First-principles data

LDA run on As2O3, neutral O vacancy (site 1 of 3) in a sheet, 20-atom cell finished: calculated width of the largest electronic gap close to E_F = 2.732 eV, calculated E_LUMO − E_HOMO = 2.732 eV
r²SCANh run on SnAl2O5 (Cmcm), Ga-for-Sn substitution (Ga_Sn), site fraction 1/6 finished: calculated width of the largest electronic gap close to E_F = 4.324 eV, calculated E_LUMO − E_HOMO = 0.245 eV, M_tot per cell = 1 μB, largest atomic spin magnetic moment = 0.267 μB